| crystal | space group | method | remark | top zone-centre optical mode [cm^-1] |
|---|---|---|---|---|
| NaScFe2O4 | P4/mmm, No. 123 | PET-OMat-S (machine-learned potential) | without LO-TO splitting | 625 |
| SnGeS4 | I-4, No. 82 | PET-OMAD-S (machine-learned potential) | without LO-TO splitting | 382 |
| BAl3P2As2 | Pmm2, No. 25 | SevenNet-l3i5 (machine-learned potential) | without LO-TO splitting | 618 |
| Fe3Co5 | Pmm2, No. 25 | PET-OMat-S (machine-learned potential) | without LO-TO splitting | 323 |